Simulation summary

[LDA] K2AgCuF6 (I4/mmm, #139), V_{K} (q = 0) defect, 30-atom cell (remark: doubtful: the cells may differ in a second way, such as a distortion that only some of them made, so their differences needn't come from the stated change): N(E) within ~0.4 eV of EF = 0.291 states/eV per atom
[MACE-MPA-0 (machine-learned potential)] Tl2SeBr6 (I4/m, #87), Se_{Br} (q = 0) defect (site 1 of 2), 36-atom cell, from the pure elements: ΔEf = 1.02 eV
[r2SCAN+SOC] LiPdH (P4/mmm, #123), (110) surface plane, 3.9 Å film (remark: doubtful: it includes the strain energy of another functional's geometry): surface energy γ = 0.98 J/m^2
[PBEsol] Sc2VAsO8 (I-4m2): ΔEf = -2.59 eV per atom